Computed values

Task: estimate the r2SCAN ΔSCF on r2SCAN+rVV10 geometries result for a surface O atom (bonded to 4 La; 0.8 Å below the adsorbate-free surface's top heavy atom) beside reacted XeF2 (split into Xe (on La) and 2 × F (on La)) on bare (0001)-oriented slab of hexagonal La₂O₃ (adsorbed at an areal density of 0.83/nm²) (remark: its lab check passed, but had no case like this; the substrate's O line converged slowly; other products may be lower).
Answer: O 1s core-level shift excluding final-state screening, relative to the same line of the substrate -0.04 eV

Q: What does HSE06 give for the Wᵢ defect in trigonal tellurium (remark: an unsure finite-size correction; a lower state may be missing; spin-orbit coupling matters here, and is left out; less sure for a partly filled d or f shell; this method missed its lab check)?
A: The charge-state transition level (+/0) under the CBM is 0.25 eV.

Task: estimate the G0W0@ωB97X-D3(BJ)//ωB97X-D3(BJ) result for gaseous CoHCl2 (name: dichlorohydridocobalt) (remark: not checked against measurements).
Answer: binding energy of the occupied level numbered 19 from the HOMO, degenerate sets counted once 25.1 eV

Q: What does r2SCAN ΔSCF give for the (Y_Hf–Al_Hf) defect complex in monoclinic hafnium dioxide (space group P2₁/c, No. 14) (charge -2, atom: Y with 7 O at 2.16 to 2.42 Å, part of the defect) (remark: such values missed their lab check, which had only other elements)?
A: The Y 3d core-level shift with respect to Y_Hf in the -1 charge state is 0.06 eV, the initial-state Y 3d binding-energy shift with respect to the Y_Hf defect with charge -1 is 0.07 eV and the final-state relaxation contribution to the Y 3d BE shift (reference: Y on the Hf sublattice at charge -1) is -0.01 eV.

Q: What does PW6B95-D3(BJ)//ωB97X-D3(BJ) give for the product complex of the gas-phase protolysis Ni(CH2CHCH2)Cp + PH3 → Ni(CH2CHCH2)(PH2) + CpH (total electron spin 0) (remark: not checked against measurements)?
A: The H − H(separated reactants) at 298 K is 35.9 kJ mol⁻¹.

Q: What does LDA give for monoclinic ZrO₂, space group P21/c, with Zn on 6.25% and Mo on 6.25% of cation sites (fully relaxed Zr₂₈Zn₂Mo₂O₆₄ supercell, one special quasi-random structure) (remark: not checked against measurements)?
A: The direction-averaged optical permittivity is 5.60.

Q: What does HSE06 on r2SCAN geometries give for an O atom (bonded to 4 In; 3.03 Å from the defect) at interstitial H (charge +1; as a hydroxyl; nearest metals In at 2.6 Å, In at 2.6 Å, In at 2.6 Å, In at 2.8 Å and In at 3.4 Å) in a-InZnO (In:Zn = 5:1) (remark: such values missed their lab check; a learned potential made the glass; the sign means little, as η is near 1)?
A: The electric quadrupole coupling constant C_Q of the O-17 nucleus is -1.23 MHz.

Task: estimate the transition-state theory with Eckart tunneling on ωB97M-V//ωB97X-D3(BJ) result for the gas-phase proton-transfer ligand exchange between SiCl₂(CH₃)(N(CH₃)₂) and HCl forming SiCl₃N(CH₃)₂ + CH₄ (remark: this method missed its lab check on rates).
Answer: log10 of the high-pressure-limit rate constant (cm³ molecule⁻¹ s⁻¹) at 100 °C -41.1, log10 of the high-pressure-limit rate constant (cm³ molecule⁻¹ s⁻¹) at 200 °C -35.4, log10 of the high-pressure-limit rate constant (cm³ molecule⁻¹ s⁻¹) at 300 °C -31.6 and log10 of the high-pressure-limit rate constant (cm³ molecule⁻¹ s⁻¹) at 400 °C -28.9

Q: What does HSE06 on r2SCAN geometries give for an O atom (neighbours Zn at 1.93 Å (which has 4 O), Zn at 1.98 Å (4 O), Zn at 2.00 Å (4 O), Zn at 2.02 Å (4 O); 3.18 Å from the defect) at an O vacancy (charge +1; the missing O was bonded to 1 Ga and 2 Zn; nearest metals Ga at 1.6 Å, Zn at 1.9 Å, Zn at 2.1 Å, Ga at 2.9 Å and Zn at 3.4 Å) in amorphous Ga-Zn oxide (Ga:Zn = 1:2) (remark: a learned potential made the glass; this form is never the stable one in HSE06)?
A: The local s spin magnetization inside the PAW sphere is 0.003 electrons and the p-orbital spin population in the atom's PAW sphere is 0.042 electrons.

Q: What does PBEsol ΔSCF on r2SCAN geometries give for the Pb_Mg defect in magnesium monoxide (space group Fm3̄m, No. 225) (charge +2, atom: Mg with 6 O at 2.04 to 2.17 Å, 3.1 Å from the defect) (remark: such values missed their lab check, which had only other elements; the frozen core may make Mg's shifts 10 to 20% too large)?
A: The Mg 2p core-level binding energy shift from the defect-free crystal is 0.87 eV.

Q: What does HSE06 on r2SCAN geometries give for Zn₂SnO₄ (P₄₁₂₂) doped to 3.1×10²¹ cm⁻³ with Zr on the Zn sublattice (12.5% of sites) (r2SCAN cell dimensions of the dopant-free crystal, periodic neutral dopants on 4-coordinate sites with O ligands, local point group 1, spin-orbit effects excluded) (remark: not checked against measurements; the host is distorted throughout the cell; another form is close in energy, and other methods may prefer it; one dopant per cell can't show mixed charge states)?
A: The number of mobile carriers per dopant in the bands of the host is 0.00.

Task: estimate the HISS + transition-state theory with r2SCAN prefactors result for oxygen vacancy in amorphous In–Ga–Zn–O (In:Ga:Zn = 3:1:1) (sample #3, 168 atoms) (remark: a learned potential made the glass; not checked against measurements).
Answer: log10 of the pre-exponential factor of the diffusion coefficient in cm²/s, q = +2, from 100 to 400 °C -0.3

Q: What does harmonic transition-state theory on RPBE//rev-vdW-DF2 give for the decomposition of adsorbed Mo(NH)(PF₃)₂ to adsorbed Mo(NH)(PF₃) and PF₃ over the Mo/N-terminated (001) surface of β-Mo₂N (remark: only an estimate, as no saddle converged)?
A: The log10 of the forward rate coefficient in s⁻¹ at 200 °C is 3.6, the log10 of the forward rate coefficient in s⁻¹ at 300 °C is 5.2, the log10 of the forward rate coefficient in s⁻¹ at 400 °C is 6.4 and the log10 of the reverse rate coefficient in s⁻¹ per surface site at 300 °C, for unit coverages of the reacting species is 7.3.

Task: estimate the r²SCAN result for Ge on Si's site with added H near the interface of nitrided SiO2 on the polar faces of 4H-SiC (3.2 Å inside 4H-SiC at interface 1 with nitrided SiO₂ (Si face, (0001))) (remark: one site in one model; not checked against measurements).
Answer: Eb (positive = bound) vs. H_i at 4.9 Å depth in 4H-SiC, EF = E_VBM of 4H-SiC 0.51 eV, binding energy (positive if bound) relative to interstitial H 4.9 Å into the 4H-SiC, Fermi level at mid-gap of 4H-SiC 0.51 eV and energy to release H into an interstitial site 4.9 Å into 4H-SiC, Fermi level at the 4H-SiC conduction-band minimum -0.03 eV

Task: estimate the r2SCAN+rVV10//rev-vdW-DF2 result for adsorbed SiHI₂ on the Si-terminated tetragonal-phase MoSi₂(112) slab with a preadsorbed N(CH₃)₂ coverage of 4.0 nm⁻² (slab area 1.24 × 10⁻¹⁴ cm² per cell) (remark: the same calculation in rev-vdW-DF2 missed its lab check on clean surfaces; the surface itself rearranges; an adsorbed state may be short-lived).
Answer: ΔΔE_ads vs. clean surface (positive = weaker binding) 1.18 eV

Q: What does BEEF-vdW on rev-vdW-DF2 geometries give for an ordered monolayer of the carboxylic acid C7H5F9O2 (R-COOH → RCOO* + ½ H2, R = 1H,1H,2H,2H-perfluorohexyl) on unmodified iridium (111) (Γ = 2.62 molecules nm⁻², 1/cell) (remark: not checked against measurements)?
A: The work function of the surface without the monolayer is 5.72 eV.

Task: estimate the r²SCAN result for an In atom (bonded to 6 O; to 7 O without the defect; 2.67 Å from the defect) at an O vacancy (charge +2; the missing O was bonded to 4 In; nearest metals In at 2.5 Å, In at 2.6 Å, In at 2.7 Å, In at 2.8 Å and Ga at 2.9 Å) in a-InGaO (In:Ga = 3:1) (remark: not checked against measurements; a learned potential made the glass; without the cell's charged background, about 0.2 eV higher per unit of positive charge; with the core hole its sign may differ).
Answer: initial-state In 1s core-level shift (CLS) from the mean In binding energy in the defect-free film -0.17 eV and defect-induced initial-state shift in the In 1s binding energy of the same atom -0.30 eV

Q: What does optB88-vdW on rev-vdW-DF2 geometries give for an ordered monolayer of the carboxylic acid C7H6O2 (R-COOH → RCOO* + ½ H2, R = phenyl) on unmodified niobium (110) (Γ = 3.72 molecules nm⁻², 2/cell) (remark: not checked against measurements; noisy by about 0.05 eV)?
A: The work function of the surface without the monolayer is 4.70 eV.

Task: estimate the HSE06 on r2SCAN geometries result for Cu_i at the Ga-terminated core of the 90° Shockley partial in gallium(III) antimonide (space group F4̄3m, No. 216) (Burgers vector 1/6⟨112⟩, line along ⟨110⟩, glide plane (111), core structure: glide set, with the double-period reconstruction, one defect per 17.3 Å of line) (remark: not checked against measurements; an electronic state is unsure).
Answer: lowest-formation-energy charge state in the dislocation core, EF at midgap 1 e, thermodynamically stable defect charge state in bulk, midgap Fermi level 1 e and (+1/-1) transition level above the bulk valence band maximum for the defect in bulk material 0.69 eV

Task: estimate the r2SCAN+rVV10 result for Hf₀.₅Zr₀.₅O₂:(Sc,Cl) in the polar Pca2₁ phase, 6.25% cation-site Sc and 3.12% anion-site Cl (σ = 0, Hf₁₅Zr₁₅Sc₂O₆₂Cl₂ SQS (one configuration), monodomain, direction 1 = longest axis, direction 3 = +P defined from the fluorite structure) (remark: not checked against measurements).
Answer: piezoelectric tensor component e33 -1.69 C/m², piezoelectric tensor component e31 -1.72 C/m², piezoelectric tensor component e32 -1.72 C/m², piezoelectric tensor component e15 -0.30 C/m² and piezoelectric tensor component e24 0.60 C/m²

Task: estimate the rev-vdW-DF2 result for an adlayer of cod on Al/Cu-terminated θ-CuAl2(101) (1.41 nm² cell, cod: 1,5-cyclooctadiene).
Answer: work function Φ at 2.8 nm⁻² 4.30 eV, Bader net charge per adsorbed species (mean) at 2.8/nm² -1.01 e, work function Φ at 3.6 nm⁻² 4.06 eV and Bader net charge per adsorbed species (mean) at 3.6/nm² -0.94 e

Q: What does DD-RSH-CAM give for Co on Mg's site in MgZnO2 (space group Pmc21) (an ordered alloy) (remark: a further charge may be stable; this method missed its lab check)?
A: The highest stable defect charge state is 3 e and the lowest value of q among the stable charge states is 0.00 e.

Task: estimate the HSE06 on r2SCAN+rVV10 geometries result for polar Pca2₁ ZrO₂ containing Ga on 6.25% of cation sites together with compensating O-site vacancies on 1.56% of O sites (+2% biaxial strain relative to the polar phase's (111) plane, lowest-energy orientation for this phase, one Zr₃₀Ga₂O₆₃ SQS cell) (remark: not checked against measurements).
Answer: HOMO energy relative to the polar Pca2_1 film, anion-aligned 0.00 eV and CBM relative to the polar Pca21 film's CBM, anion-aligned 0.00 eV

Q: What does r²SCAN give for the oxygen-vacancy–hydrogen complex near the interface of o-HfO₂(100) grown on a-SiO₂ (0.7 Å beyond interface 1, inside orthorhombic HfO₂) (remark: one site in one model; the defect moves or rebonds away from this site; the passivant doesn't stay bonded at the defect; its depth differs with its charge; not checked against measurements)?
A: The passivation energy ΔE_pass relative to gas-phase H₂ (negative = exothermic), EF at midgap of orthorhombic HfO₂ is -0.09 eV.

Task: estimate the RPBE result for grain-boundary Zn in fcc Cu (Σ13 symmetric tilt, plane (431), axis [1̄11]) (solute coverage 1.02 atoms/nm²) (remark: the same calculation in r2SCAN missed its lab check).
Answer: segregation energy at the most stable site, relative to the most stable site in bulk Cu (negative = bound) -0.18 eV

Task: estimate the r²SCAN result for an O atom (bonded to 1 In and 2 Ga at 1.83 to 2.09 Å) (the higher in coupling of 2 such) in a-InGaO (In:Ga = 1:2) (quenched sample no. 5, free of defects) (remark: such values missed their lab check; a learned potential made the glass).
Answer: electric quadrupole coupling constant C_Q of the O-17 nucleus 5.33 MHz and EFG asymmetry parameter η 0.51

Q: What does PBEsol on HSE06 geometries give for Al on Zr's site next to interstitial H in monoclinic ZrO2 (space group P21/c) (charge +1, spin 1/2, about C1 symmetry, nucleus: Al with 6 O at 1.88 to 2.17 Å, part of the defect, 2.95 Å from the atom with the most spin) (remark: a lower, rearranged state exists; the isotropic part lacks core polarization)?
A: The ²⁷Al isotropic hyperfine coupling constant is -0.03 MHz and the b(²⁷Al) = (A∥ − A_iso)/2 is 0.42 MHz.

Q: What does HSE06 on r2SCAN geometries give for an O atom (bonded to 1 In and 3 Ga at 1.91 to 2.13 Å) in amorphous indium gallium zinc oxide with an atomic ratio of In:Ga:Zn = 3:2:1 (quenched sample no. 7, free of defects) (remark: such values missed their lab check; a learned potential made the glass)?
A: The electric quadrupole coupling constant C_Q of the O-17 nucleus is 1.61 MHz.

Task: estimate the LDA result for polar orthorhombic Hf₀.₅Zr₀.₅O₂ (space group 29) with a cation-site Ti fraction of 12.5% ((111) layer under equibiaxial strain of +2%, one Hf₁₄Zr₁₄Ti₄O₆₄ special quasi-random cell, domain-wall-free polarization reversal through the tetragonal phase) (remark: not checked against measurements).
Answer: ferroelectric switching barrier 40.1 meV per formula unit, energy of the switched state relative to the initial state, with the dopant sites unchanged 4.6 meV per formula unit and spontaneous polarization Ps (half the switched charge along c) 50.1 μC cm⁻²

Q: What does HSE06 on r2SCAN geometries give for an O atom (bonded to 3 Ga; 3.35 Å from the defect) at interstitial H (charge +1; as a hydroxyl; nearest metals Ga at 2.4 Å, Ga at 2.5 Å, Ga at 2.9 Å, Ga at 3.1 Å and Zn at 3.3 Å) in a-GaZnO (Ga:Zn = 5:1) (remark: such values missed their lab check; a learned potential made the glass; the sign means little, as η is near 1)?
A: The electric quadrupole coupling constant C_Q of the O-17 nucleus is 4.38 MHz.

Task: estimate the PBEsol ΔSCF on r2SCAN+rVV10 geometries result for a surface Zn atom (bonded to 3 O, and to C of the adsorbate; 1.0 Å below the adsorbate-free surface's top heavy atom) beside reacted GaEt3 (split into C4H10Ga (on O) and C2H5 (on Zn)) on hydroxyl-covered wurtzite-type ZnO(0001) bearing 5.6 bridge-bonded OH groups per square nanometer (adsorbed at an areal density of 0.92/nm²) (remark: its lab check passed, but had no case like this; the slab has an unscreened polarization field; the slab's own field lowers the top's lines by roughly 0.2 eV against the substrate's; its calibration, in a metal, may not carry over; other products may be lower).
Answer: Zn 2p3/2 BE (vs. E_vac of the adsorbate-free surface, one-point calibration to experiment) 1023.97 eV

Task: estimate the r2SCAN-D4 on a saddle from the learned potential OrbMol-v2 result for the gas-phase oxidative addition NbHCp2 + H2O → NbH2Cp2(OH) (remark: not checked against measurements; DFT didn't confirm this saddle).
Answer: E(TS) − E(separated reactants), triplet path 210.5 kJ mol⁻¹